First-principles data

SiMe2(NMe2)2 adsorbed on bare Ru(0001), coverage 0.99 per nm², intact
functional: r2SCAN+rVV10
length of the shortest adsorbate-to-surface N-Ru bond: 2.31 Å
largest Δd(Si-N) on adsorption: 0.073 Å
largest Δd(C-N) on adsorption: 0.040 Å
largest Δd(Si-C) on adsorption: -0.017 Å